Computed values

Calculations on selenium-site nitrogen in YSc2In3Se6 [No. 12] (8j, frac. coords. 0.24 0.17 0.21) with r²SCAN+rVV10 with HSE06 band edges yield a (0/-1) level relative to the valence band maximum of 0.00 eV and a (0/-1) level's depth below the conduction band minimum of 0.73 eV.
Calculations on Al on Mg's site in Er2MgSe4 [Fd-3m] with r²SCAN+rVV10 with HSE06 band edges (remark: 4f levels left out) yield a (+1/0) level relative to the valence band maximum of 2.15 eV and a (+1/0) level's depth below the conduction band minimum of 0.03 eV.
With r²SCAN with HSE06 band edges, we obtain for a nitrogen vacancy in ordered Ga0.25Al0.75N [No. 8] (site at 0.44 0 0.76, multiplicity 2, Wyckoff letter a) a (+3/+2) level relative to the valence band maximum of 0.64 eV, a (+3/+2) level's depth below the conduction band minimum of 4.25 eV, a (+2/+1) level relative to the valence band maximum of 0.72 eV, a (+2/+1) level's depth below the conduction band minimum of 4.17 eV, a (+1/0) level relative to the valence band maximum of 3.86 eV and a (+1/0) level's depth below the conduction band minimum of 1.03 eV.
Calculations on a defect pair of interstitial hydrogen and a calcium vacancy in cubic calcium difluoride with PBE0 yield a (0/-1) level relative to the valence band maximum of 1.89 eV.
Calculations on a magnesium vacancy in ordered Mg0.25Zn0.75Se [No. 121] with DFT-HSE06 (remark: further charges may be stable) yield a (+2/0) level relative to the valence band maximum of 0.58 eV, a (+2/0) level's depth below the conduction band minimum of 2.10 eV, a (0/-1) level relative to the valence band maximum of 0.94 eV, a (0/-1) level's depth below the conduction band minimum of 1.74 eV, a (-1/-2) level relative to the valence band maximum of 1.00 eV and a (-1/-2) level's depth below the conduction band minimum of 1.68 eV.
Calculations on aluminum-site magnesium in AlV3O9 [No. 15] with DD-RSH-CAM yield a (+1/0) level relative to the valence band maximum of 1.37 eV, a (+1/0) level's depth below the conduction band minimum of 4.39 eV, a (0/-1) level relative to the valence band maximum of 2.25 eV and a (0/-1) level's depth below the conduction band minimum of 3.50 eV.
Calculations on a strontium interstitial in Sr4Ta2O9 [No. 176] with r²SCAN with HSE06 band edges (remark: further charges may be stable) yield a (+2/+1) level relative to the valence band maximum of 3.81 eV and a (+2/+1) level's depth below the conduction band minimum of 2.07 eV.
With r²SCAN+rVV10 with HSE06 band edges, we obtain for a sulfur vacancy in K3PaSn2S6 [No. 12] (site multiplicity 4, Wyckoff letter i, coordinates 0.26, 0, 0.71) (remark: further charges may be stable) a (+2/+1) level relative to the valence band maximum of 0.79 eV and a (+2/+1) level's depth below the conduction band minimum of 1.27 eV.
With r²SCAN with HSE06 band edges, we obtain for a boron vacancy in Al3BC3 [No. 185] (Wyckoff position 4b at (1/3, 2/3, 0.26)) (remark: further charges may be stable) a (0/-1) level relative to the valence band maximum of 1.34 eV, a (0/-1) level's depth below the conduction band minimum of 1.23 eV, a (-1/-2) level relative to the valence band maximum of 1.85 eV, a (-1/-2) level's depth below the conduction band minimum of 0.73 eV, a (-2/-3) level relative to the valence band maximum of 2.36 eV and a (-2/-3) level's depth below the conduction band minimum of 0.22 eV.
With r²SCAN with HSE06 band edges, we obtain for an oxygen vacancy in Mg6CdZnO8 [No. 123] (2f site at (0, 0.5, 0)) (remark: further charges may be stable) a (+2/+1) level relative to the valence band maximum of 0.65 eV, a (+2/+1) level's depth below the conduction band minimum of 2.31 eV, a (+1/0) level relative to the valence band maximum of 0.89 eV and a (+1/0) level's depth below the conduction band minimum of 2.07 eV.
Calculations on a defect pair of a phosphorus vacancy and gallium-site cadmium in zincblende gallium monophosphide with DFT-HSE06 yield a (+2/0) level relative to the valence band maximum of 0.29 eV, a (+2/0) level's depth below the conduction band minimum of 1.94 eV, a (0/-1) level relative to the valence band maximum of 1.55 eV, a (0/-1) level's depth below the conduction band minimum of 0.69 eV, a (-1/-2) level relative to the valence band maximum of 1.65 eV and a (-1/-2) level's depth below the conduction band minimum of 0.59 eV.
With r²SCAN with HSE06 band edges, we obtain for a magnesium vacancy in MgSnN2 (magnesium tin nitride) [No. 122] a (+3/+2) level relative to the valence band maximum of 0.32 eV, a (+3/+2) level's depth below the conduction band minimum of 1.86 eV, a (-1/-2) level relative to the valence band maximum of 1.77 eV and a (-1/-2) level's depth below the conduction band minimum of 0.41 eV.
With r²SCAN with HSE06 band edges, we obtain for a barium vacancy in Ba2MgMoO6 [No. 225] (remark: further charges may be stable) a (+2/-1) level relative to the valence band maximum of 0.95 eV, a (+2/-1) level's depth below the conduction band minimum of 2.50 eV, a (-1/-2) level relative to the valence band maximum of 1.01 eV and a (-1/-2) level's depth below the conduction band minimum of 2.44 eV.
Calculations on As vacancy in Mg2Si2As3P [C2] (site 2a at 0 0.7 0) with DD-RSH-CAM yield a (0/-1) level relative to the valence band maximum of 1.10 eV and a (0/-1) level's depth below the conduction band minimum of 0.87 eV.
With r²SCAN with HSE06 band edges, we obtain for tungsten-site niobium in HfW2O8 (hafnium tungstate) [No. 198] (site at 0.85 0.85 0.85, multiplicity 4, Wyckoff letter a) (remark: further charges may be stable) a (0/-1) level relative to the valence band maximum of 1.45 eV and a (0/-1) level's depth below the conduction band minimum of 3.99 eV.
With DFT-HSE06, we obtain for praseodymium-site magnesium in CsPrS2 [No. 166] (remark: 4f levels left out) a (+3/+1) level relative to the valence band maximum of 0.74 eV, a (+3/+1) level's depth below the conduction band minimum of 2.26 eV, a (+1/-1) level relative to the valence band maximum of 0.98 eV and a (+1/-1) level's depth below the conduction band minimum of 2.02 eV.